[rev-vdW-DF2] bond-breaking step (CH₃)₂NNH₂* → CH₃N(CH₂)NH₂* + hydrogen adatom on iridium (111) with a preadsorbed CO density of 7.8 nm⁻², in-plane cell area 1.03 nm² (remark: this method missed its lab check on clean surfaces' barriers; the layer rearranges into a higher form than its reference, and a lower one may exist; any barrier to entering the layer is left out): transition-state energy relative to the gas-phase reactant = -0.12 eV
[rev-vdW-DF2] reaction Rh(acac)(cod)* → Rh(cod)* + acac* on Rh(111) precovered with 2.5 CH3 per nm², 1.57 nm² cell, acac: acetylacetonate, cod: 1,5-cyclooctadiene (remark: this method missed its lab check on clean surfaces' barriers; the layer rearranges into a higher form than its reference, and a lower one may exist; the search may have missed a lower arrangement of the layer; any barrier to entering the layer is left out; DFT didn't follow the whole path): transition-state energy relative to the gas-phase reactant = -2.02 eV
[RPBE//rev-vdW-DF2] Ni(CH₂CHCH₂)₂* → Ni(CH₂CHCH₂)(CH₂CHCH)* + H* on I-precovered Ni/Si-terminated NiSi(111) (5.2 I/nm²), in-plane cell area 1.16 nm² (remark: the layer rearranges into a higher form than its reference, and a lower one may exist): transition-state energy relative to the gas-phase reactant = 2.90 eV, change in apparent activation energy relative to the clean surface, both measured from the gas phase = 3.43 eV
[rev-vdW-DF2] bond-breaking step CH₃CH(CH₃)OH* → CH₃CH(CH₃)O* + hydrogen adatom on molybdenum (110) with a preadsorbed (CH₃)₃CN density of 2.9 nm⁻², in-plane cell area 1.75 nm² (remark: this method missed its lab check on clean surfaces' barriers; any barrier to entering the layer is left out): transition-state energy relative to the gas-phase reactant = -0.26 eV
[rev-vdW-DF2] the reaction SiH3N(CH3)2* → SiH2N(CH3)2* + H* on Si-terminated PtSi(011) (axes b < a < c) precovered with 3.8 CH2CHCH2 per nm², 1.58 nm² cell (remark: this method missed its lab check on clean surfaces' barriers; any barrier to entering the layer is left out): transition-state energy relative to the gas-phase reactant = -0.05 eV
[RPBE//rev-vdW-DF2] surface reaction CH₃OH(ad) → CH₃O(ad) + H(ad) on ethylbenzene-modified Ru(10-15) (1.8 molecules nm⁻²), 1.69 nm² cell, PhEt: ethylbenzene (remark: any barrier to entering the layer is left out): transition-state energy relative to the gas-phase reactant = 0.37 eV
[RPBE//rev-vdW-DF2] reaction NiCp(NO)* → Ni(Cp)* + NO* on Al/Ni-terminated NiAl(110) precovered with 10.7 H per nm², in-plane cell area 0.94 nm² (remark: the barrier may be too high, as the path starts above the reactants' lowest state; the layer rearranges into a higher form than its reference, and a lower one may exist): transition-state energy relative to the gas-phase reactant = 0.79 eV, change in apparent activation energy relative to the clean surface, both measured from the gas phase = 0.70 eV
[optB88-vdW//rev-vdW-DF2] surface reaction Co(CH₂CHCH₂)(CO)₃_ad → Co(CH₂CHCH)(CO)₃_ad + H_ad on Si-terminated CoSi₂(111) in the presence of 8.1 coadsorbed Cl per nm², in-plane cell area 1.49 nm² (remark: the same calculation in rev-vdW-DF2 missed its lab check on clean surfaces' barriers; the barrier may be too high, as the path starts above the reactants' lowest state; the layer rearranges into a higher form than its reference, and a lower one may exist): transition-state energy relative to the gas-phase reactant = 1.42 eV